- AuPd₉Sc₂ (space group P4/mmm, no. 123): r²SCAN formation energy -0.60 eV/atom
- Hf2GeSb (space group P63/mmc): r²SCAN colour CIELAB (L*) 74, colour CIELAB (a*) -3, colour CIELAB (b*) 3, colour CIELAB (C*) 4